[DD-PBE0] single H atom trapped in an O vacancy in amorphous InGaZnO4, cooled at 270 K/ps, site-averaged, Fermi level at the conduction band minimum (n-type limit), ½O2 and ½H2 references (remark: a learned potential made the glass; not checked against measurements): formation energy at charge +1 = 3.57 eV
[r2SCAN meta-GGA] ZrB2 (space group No. 191), Ni at the Zr position (Ni_Zr): partial charge on nickel from Bader analysis = 0.22 e, atomic magnetic moment of nickel = 0.0 Bohr magnetons, trace of the relaxation volume tensor = -2.2 Å³, minimum Ni-B distance = 2.12 Å
[transition-state theory on ωB97M-V//r2SCAN+rVV10] alpha-cristobalite SiO2(101) with 4.9 surface OCH3 sites/nm², reaction aniline → C6H6N(CH3)* + H* (in which the surface's O-C bond parts, with what it took from the surface in brackets), 10 Pa gas pressure, 1.63 nm² cell (remark: r2SCAN+rVV10 missed its lab check on sticking probabilities; with estimated vibrations): common logarithm of the forward reaction rate coefficient (per second, from the adsorbed state) at 250 °C = -19.2
[r2SCAN meta-GGA] cobalt segregated at the Ru(0001)∥N-terminated wz-AlN(000-1) coincidence interface, 1 solute per 0.76 nm², 4:3 surface unit cell match, twist angle 30°, AlN strain 0.5% and 0.5% (remark: this method missed its lab check; an idealized interface, with no sites tried inside the AlN): free-surface minus interface segregation energy per solute atom (Rice-Wang, negative = embrittling), with the solute on the Ru fracture surface = -0.04 eV, solute-induced change in work of separation, with the solute on the Ru side after fracture = -0.01 J/m²
[ωB97M(2)//PBE0-D3(BJ)] gas-phase reaction SnH3(hmds) → SnH2 + SiMe3(NHSiMe3), hmds: bis(trimethylsilyl)amido (remark: not checked against measurements): enthalpy of activation, ΔH‡, at T = 298 K for one step = 200.0 kJ mol⁻¹
[ωB97X-D3(BJ)] gaseous Mo(NtBu)⁺, quartet, cation of: (tert-butylimido)molybdenum: Mo–N separation = 1.662 Å
[r2SCAN meta-GGA] wurtzite BeO with 4.17% Zn on the cation sublattice, unstressed, disorder represented by a single Be46Zn2O48 quasirandom cell (remark: not checked against measurements): v_L along c at constant D = 12.15 km s⁻¹
[r2SCAN+rVV10] β-Si3N4(0001) with surface densities of 6.0 nm⁻² for NH2 and 6.0 nm⁻² for NH, band of the rock of CH3 bonded to Si (the 2nd highest in wavenumber of 3 such; one mode per cell) at the reacting site after the step N-H* + SiMe3Cl → N-SiMe2Cl* + CH4, 1.5 nm² surface cell (remark: the product may have lower forms): assigned motion's contribution to the vibrational band = 78 %
[harmonic transition-state theory on optB88-vdW//rev-vdW-DF2] the reaction TaF2* → TaF* + F* on Al-terminated Al3Ta(110) (remark: the same calculation in rev-vdW-DF2 missed its lab check on barriers; DFT didn't follow the whole path): log10 k_f(200 °C) in s⁻¹ = 6.1, log10 k_f(300 °C) in s⁻¹ = 7.2, log10 k_f(400 °C) in s⁻¹ = 8.0, log10 k_b (s⁻¹ per site, unit coverages) at 300 °C = 9.1
[PBEsol on r2SCAN geometries] HfN (space group No. 225), Co at the Hf position (Co_Hf), chemical-potential range limited by precipitation of the pure elements or by vacancies forming spontaneously, without other compounds as competing phases (remark: not checked against measurements): defect formation energy of dissolved Co, Hf-rich chemical potentials, bulk Co reference = 3.49 eV, defect formation energy of dissolved Co, N-rich chemical potentials, bulk Co reference = 1.59 eV
[ωB97X-D3(BJ)] gaseous AlF(OH)⁺, singlet, cation of: fluoro(hydroxo)aluminium: Hirshfeld charge q(Al) = 1.28 e, Hirshfeld charge q(F) = -0.20 e, Hirshfeld charge of the hydroxo ligand = -0.08 e
[HSE06 on r2SCAN geometries] amorphous InGaZnO_x (In/Ga/Zn molar ratio 2/1/1), O atom (bonded to 2 In and 1 Ga; to 2 In, 1 Ga and 1 Zn without the defect; 1.73 Å from the defect) at interstitial H (charge +1; as a hydroxyl; nearest metals Zn at 2.5 Å, Ga at 2.5 Å, In at 2.6 Å, Ga at 2.7 Å and In at 2.8 Å) (remark: such values missed their lab check; a learned potential made the glass; the sign means little, as η is near 1): C_Q (e²qQ/h) of ¹⁷O = 3.18 MHz
[r2SCAN+rVV10] atomic F adsorbed on hydroxylated monoclinic HfO2(-111), with 2.3 terminal OH and 2.3 bridging OH per nm², coverage 0.76 per nm² (remark: not checked against measurements): adsorption energy E_ads (negative = exothermic) = -2.98 eV, adsorption energy referenced to half a gas-phase F2 molecule = -2.12 eV
[r2SCAN+rVV10] InMe3 adsorbed on amorphous Al2O3 with 7.2 F per nm², coverage 0.90 per nm², intact (remark: not checked against measurements; one small patch, and a learned potential made the glass; the surface is metastable, as it has a lower form; at best metastable, as a reacted form is lower in r2SCAN+rVV10; a bond of the surface opens): adsorption energy E_ads (negative = exothermic) = -1.02 eV
[CCSD(T)//ωB97X-D3(BJ)] silyl-transfer reaction RhH(CO)4 + SiH4 → Rh(SiH3)(CO)4 + H2 in the gas phase (remark: not checked against measurements): Δ_rH(298 K) = -31.3 kJ mol⁻¹
[rev-vdW-DF2] reaction 7/3 Al(CH3)3(g) + TiF4(g) → TiAl(s) + 4/3 AlF3(g) + 7/2 C2H6(g) (remark: this method missed its lab check, putting depositions too far uphill): electronic energy change of the reaction, ΔE = -2.28 eV, free energy change of the reaction at 200 °C, 1 bar of each gas = -2.14 eV, free energy change of the reaction at 300 °C, 1 bar of each gas = -2.16 eV, free energy change of the reaction at 400 °C, 1 bar of each gas = -2.17 eV
[r2SCAN meta-GGA] missing O atom near the interface of amorphous Al2O3 with amorphous InGa3Zn2O8, at a depth of 4.0 Å in amorphous InGa3Zn2O8 from interface 1, with 2 Ga and 1 In nearest neighbors (remark: one site in one model; a metastable level in HSE06; the glass itself may hold the carrier; a nearby site is lower; a lower state of another sort isn't counted; not converged with the cell's size; a lower structure may be missing; the same calculation in HSE06 missed its lab check): E_t − E_v (+2/+1), a-InGa3Zn2O8 = 1.71 eV
[HSE06 on r2SCAN geometries] amorphous In-Ga-Zn oxide (In:Ga:Zn = 5:1:3), O atom (bonded to 1 In, 1 Ga and 2 Zn at 1.85 to 2.47 Å), defect-free, quenched sample 2 (remark: such values missed their lab check; a learned potential made the glass): C_Q (e²qQ/h) of ¹⁷O = -4.58 MHz
[DFT (PBEsol)] boron-doped Hf0.5Zr0.5O2 in the polar Pca2_1 phase, B on 12.5% of cation sites with compensating V_O on 3.12% of O sites, unstressed, disorder represented by a single Hf14Zr14B4O62 quasirandom cell (remark: not checked against measurements): theoretical E_g (counting any defect levels) = 3.58 eV
[r2SCAN+rVV10] hydroxylated TiO2 (anatase) (001), 4.7 terminal OH/nm^2, reaction OH* + CF3COOH → O2CCF3* + H2O (surface group's replacement), 1.28 nm² supercell (remark: not checked against measurements): adsorption energy of the reactant before it reacts (negative values mean binding) = -0.97 eV, E_rxn (separated products vs. separated reactants) = -0.08 eV, reaction energy at the most stable site found, from separated reactants to separated products = -0.13 eV, E_rxn with the gaseous product still adsorbed, relative to the separated reactants = -0.89 eV, product desorption energy = 0.81 eV
[detailed balance with unit sticking on r2SCAN+rVV10//rev-vdW-DF2] cyclo[C(CH2)CHCHCHCH] surface species on ruthenium (0001) (remark: the same calculation in rev-vdW-DF2 missed its lab check on binding energies): log10 of the desorption rate constant in s⁻¹ at 200 °C = -26.6, log10 of the desorption rate constant in s⁻¹ at 300 °C = -18.7, log10 of the desorption rate constant in s⁻¹ at 400 °C = -13.3
[DFT (PBEsol)] rutile-structured TiO2 with Ti-site co-substitution of 1 Ba and 2 Ta per 8-f.u. supercell, lowest-energy configuration found, relaxed to zero stress, space group Cm (remark: not checked against measurements; the rutile cell is probably only metastable; the rutile cell is partly reconstructed): softest optical mode frequency at Γ (24 atoms per cell, LO-TO splitting not included) = 40 1/cm, highest optical phonon frequency at q = 0 (24-atom cell, no non-analytical correction) = 888 1/cm
[HISS] 3 H added to a Ga vacancy near the interface of a-HfO2 deposited on a-InGa3Zn2O8, 3.0 Å into the a-InGa3Zn2O8 from interface 1 (remark: one site in one model; includes a wider rearrangement of the stack; not checked against measurements): E_b relative to 3 free H atoms (positive if bound), at fixed charge q = 0 = 12.42 eV, binding energy of 3 H relative to free atoms (positive = bound), with the Fermi level at midgap of amorphous InGa3Zn2O8 = 13.03 eV, energy required to remove 3 H as free atoms, with E_F at the CBM of amorphous InGa3Zn2O8 = 9.03 eV
[r2SCAN + Landauer transport] F interstitial at the Σ3 (111)[1-10] symmetric tilt grain boundary of CsCl-type RuAl, solute coverage 6.49 atoms/nm² (remark: this method missed its lab check on pure metals' clean boundaries; the functionals differ widely on the added resistance; may not be converged): additional specific resistance due to the solute = 0.15 fΩ m², AR = 1.65 fΩ m², mean probability of electron backscattering at the interface = 69.7 %, Landauer G/A = 0.4211 ×10¹⁵ S/m²
[HSE06-D3//r2SCAN+rVV10] SiCl4 on a fluorinated bixbyite In2O3(111) slab with 10.1 surface F per nm², coverage 0.56 per nm², reacted: split into SiFCl2 (with F from the surface, on In and O) and 2 × Cl (on In), 2 Si-Cl bonds opened (remark: not checked against measurements; one of several forms of this termination; other products may be lower): reaction energy for chemisorption from the gas, with reaction at the surface (negative = exothermic) = -2.16 eV
[r2SCAN+rVV10] yttrium-doped ZrO2 in the polar Pca2_1 phase, Y on 6.25% of cation sites with compensating V_O on 1.56% of O sites, film orientation (001), biaxial strain -1%, one Zr30Y2O63 SQS, switching path: uniform, polar ↔ spacer layer swap: mean anion displacement relative to the cations = 0.537 Å, anion effective charge Z_eff averaged over its displacement = -2.01 e
[transition-state theory on r2SCAN+rVV10] amorphous SiC:H with a hydrogen content of 42 at.% (simulation cell Si40C44H60), reaction Si-CH3 + HF → Si-F + CH4 of one molecule with one Si-CH3 bond, one representative site: d(Si–C) = 1.88 Å, attacked Si neighbors 4 C, leaving C neighbors 3 H + 1 Si, ∠Si–C–X = 106°, 108°, 120° from this bond (remark: not checked against measurements; the glass is a bond-switching model; no tunnelling or back reaction): log10 of the pre-exponential factor in s⁻¹ at 25 °C, including the zero-point contribution = 14.4, log10 of the rate constant in s⁻¹ from the pre-reaction complex at 400 °C = -1.8, log₁₀ k_eff (effective rate per bond in s⁻¹, equilibrium with 1 bar gas, 400 °C) = -6.1, log10 of the pre-exponential factor in s⁻¹ at 400 °C, including the zero-point contribution = 13.6, log10 of the rate constant in s⁻¹ from the pre-reaction complex at 900 °C = 4.5, log₁₀ k_eff (effective rate per bond in s⁻¹, equilibrium with 1 bar gas, 900 °C) = -0.8
[r2SCAN+rVV10] polar Pca2₁ HfO2 with cation-site fractions of 6.25% Sc and 6.25% Nb, unstressed, disorder represented by a single Hf28Sc2Nb2O64 quasirandom cell (remark: not checked against measurements): a-axis length = 5.224 Å, b-axis lattice constant = 5.006 Å, lattice constant c = 5.035 Å
[transition-state theory with Eckart tunneling on PW6B95-D3(BJ)//ωB97X-D3(BJ)] the gas-phase oxygen transfer CrO2Cl2 + CO → CrOCl2 + CO2 (remark: the same calculation in ωB97M-V missed its lab check on rates; spin-contaminated; needs a change of spin, so may be far slower): log10 of the high-pressure rate constant k_∞ (cm³ molecule⁻¹ s⁻¹) on the singlet potential energy surface at T = 100 °C = -22.9, log10 of the high-pressure rate constant k_∞ (cm³ molecule⁻¹ s⁻¹) on the singlet potential energy surface at T = 200 °C = -20.7, log10 of the high-pressure rate constant k_∞ (cm³ molecule⁻¹ s⁻¹) on the singlet potential energy surface at T = 300 °C = -19.2, log10 of the high-pressure rate constant k_∞ (cm³ molecule⁻¹ s⁻¹) on the singlet potential energy surface at T = 400 °C = -18.2
[HSE06 hybrid DFT] diamond cubic Si, C–C defect pair (C_i–C_Si), charge -1, spin 1/2, about C2v symmetry, nucleus: Si with 4 Si at 2.34 to 2.35 Å, 4.43 Å from the atom with the most spin, mean of 4 alike (remark: the isotropic part lacks core polarization): ²⁹Si HFC A_xx (principal value of smallest magnitude) = -5.44 MHz, ²⁹Si A-tensor principal component of second-largest magnitude = -5.61 MHz, largest-magnitude principal component of A(²⁹Si) = -9.55 MHz
[B2GP-PLYP-D3(BJ)//ωB97X-D3(BJ)] reaction AlCl2Br(g) + e⁻ → AlClBr⁻(g) + Cl(g) (remark: not checked against measurements): 0 K thermochemical limit for the reaction = 2.52 eV
[RPBE//rev-vdW-DF2] the reaction 3/2 MoSi2(s) + MoF6(g) → 1/2 Mo5Si3(s) + 3/2 SiF4(g) (remark: this method missed its lab check, putting depositions too far uphill): electronic energy change of the reaction, ΔE = -5.25 eV, free energy change of the reaction at 200 °C, 1 bar of each gas = -5.61 eV, free energy change of the reaction at 300 °C, 1 bar of each gas = -5.68 eV, free energy change of the reaction at 400 °C, 1 bar of each gas = -5.76 eV